First-principles data

dissociation of adsorbed CH3C(CH2)N into adsorbed CH3C(CH)N and H on Mo(111) / r2SCAN+rVV10//rev-vdW-DF2 (remark: not checked against measurements) / reaction energy E_rxn, non-interacting separate adsorbates: -0.70 eV
clean ruthenium (0001) surface, reaction CHO2* → H* + CO2 at a full inhibitor layer of HCOOH (bound by HCOOH → CHO2* + ½ H2; 7.6 per nm²), simulation cell cross-section 1.57 nm² / optB88-vdW//r2SCAN+rVV10 (remark: r2SCAN+rVV10 missed its lab check on layers' densities and losses) / reaction energy ΔE, products in the adsorbed state: 1.04 eV / reaction energy ΔE, products fully separated: 0.99 eV / energy of desorption of the volatile product: -0.04 eV